* ErCl2 [R3m]: HSE06 (remark: 4f levels left out) calculated minimum direct energy gap 1.39 eV
* orthorhombic La6Rh5 [Pnnm], (102) facet: r2SCAN surface energy γ 0.99 J/m^2
* triclinic Li4CaGd4Mg3Si4O16F8 [P1]: r2SCAN+U, at the ground state's structure estimated energy of the trivalent cerium 5d state below the bottom of the conduction band 0.69 eV
* tetragonal carbon dioxide [P42/mnm]: r2SCAN+rVV10 magnetic moment 0.00 μB per atom
* monoclinic Bi2Cr3O12 [C2/c]: r2SCAN+rVV10 ΔE vs. competing phases 3 meV atom⁻¹
* tetragonal Zn2SnS4 [I-4]: r2SCAN G 26 GPa, E 65 GPa
* SrTh3Sb2 [P4/nmm]: r2SCAN+rVV10 enthalpy of formation -0.82 eV per atom
* Sr2CaAl2As2P2 [C2/c]: r2SCAN magnetic moment 0.00 μB per atom
* Tl2Rh2O7 [Fd-3m]: r2SCAN maximum magnetic moment on an individual atom 0.50 Bohr magnetons, magnetization 0.18 T, unsigned degree of spin polarisation at EF 100 %, energy of the lowest non-ferromagnetic order relative to the ferromagnetic state 31 meV per magnetic atom
* monoclinic CsK3Si2As4 [Cm]: HSE06 calculated band gap Eg 1.66 eV
* monoclinic Sr2IrTaO6 [P21/c]: r2SCAN atomic volume 12.6 A^3/atom
* Ba4Sc7HfZr4AsS23 [P1], neutral S vacancy: r2SCAN+rVV10 change in net magnetic moment per vacancy 0.00 Bohr magnetons